formula	functional	remark	migration energy of the substitutional aluminum–rhodium vacancy complex [eV]
Al diffusion in bulk Rh	r2SCAN meta-GGA	this method missed its lab check	1.70